DFT results

bilayer FeOCl | r2SCAN+rVV10 | separation work 0.224 J/m^2 | k_s 18.5 GPa/nm | gap between the layers' outermost nuclei 2.66 Å
Pt3Te4(0001) (R-3m)/ZnSe(111)A (F-43m) interface | r2SCAN+rVV10 (remark: this method failed a lab check: work of separation) | interface separation energy 0.545 J/m^2
bilayer HfS2 | r2SCAN+rVV10 (remark: this method failed a lab check: work of separation) | separation work 0.271 J/m^2
Fdd2 PtF4(100) on R-3c Al2O3(0001) | r2SCAN+rVV10 | interface separation energy 0.996 J/m^2 | minimum interfacial distance 1.81 Å | interface dipole 3.16 eV
CaSnO3(001) (orthorhombic perovskite structure)–Re(0001) interface | r2SCAN+rVV10 (remark: this method failed a lab check: a work of adhesion's change between two substrates) | work of interfacial separation per unit area 2.46 J/m^2 | work of adhesion (limited to the metal's work of cohesion) 2.46 J/m^2 | equilibrium wetting angle θ_eq 103 deg
SrTiO3(100) (Pm-3m)/LaP(100) (Fm-3m) interface | r2SCAN+rVV10 | interface separation energy 0.968 J/m^2 | minimum interfacial distance 2.40 Å | interface dipole 0.133 eV
NaCl(110) (Fm-3m)/Ga2Se3(010) (Cc) interface | r2SCAN+rVV10 | interface separation energy 0.653 J/m^2 | minimum interfacial distance 2.36 Å | interface dipole -0.745 eV
InTaO4(010) (P2/c)/CuBS2(101) (I-42d) interface | r2SCAN+rVV10 | interface separation energy 0.976 J/m^2 | minimum interfacial distance 1.95 Å | interface dipole -0.264 eV
LiI(100) (Fm-3m)/ZrCoBi(100) (F-43m) interface, fit 3 | r2SCAN+rVV10 | interface separation energy 1.11 J/m^2 | minimum interfacial distance 2.72 Å | interface dipole -0.926 eV
R-3m Bi2Se3(0001) on R-3m Bi2Te2S(0001) | r2SCAN+rVV10 | interface separation energy 0.304 J/m^2 | minimum interfacial distance 3.75 Å | interface dipole 0.185 eV
TiN(100) (Fm-3m)/NiSi(111) (Pnma) interface | r2SCAN+rVV10 | interface separation energy 2.31 J/m^2 | minimum interfacial distance 1.93 Å | contact potential difference V_CPD -1.71 eV
Au(110) (Fm-3m)/CdSiAs2(101) (I-42d) interface | r2SCAN+rVV10 (remark: this method failed a lab check: work of separation) | interface separation energy 1.41 J/m^2
Fm-3m PbS(100) on Fm-3m NaBr(100) | r2SCAN+rVV10 | interface separation energy 0.499 J/m^2 | minimum interfacial distance 2.95 Å | interface dipole 0.189 eV
SnO2-terminated BaSnO3(001) (cubic perovskite structure)–Fe(110) interface | r2SCAN+rVV10 (remark: this method failed a lab check: a work of adhesion's change between two substrates) | work of interfacial separation per unit area 2.26 J/m^2 | work of adhesion (limited to the metal's work of cohesion) 2.26 J/m^2 | equilibrium wetting angle θ_eq 102 deg
KNdS2(0001) (R-3m)/InSe(0001) (P63/mmc) interface | r2SCAN+rVV10 | interface separation energy 0.243 J/m^2 | minimum interfacial distance 3.51 Å | interface dipole -2.06 eV
W(110) (Im-3m)/BP(110) (F-43m) interface | r2SCAN+rVV10 (remark: this method failed a lab check: work of separation) | interface separation energy 3.89 J/m^2